{"formula": "F-43m BP(111)B/F-43m GaN(111)A stack, lattice match 3", "xc": "hybrid DFT (HSE06)", "remark": "not checked against measurements", "valence offset (film less substrate) [eV]": 1.86, "conduction offset (film less substrate) [eV]": 0.79}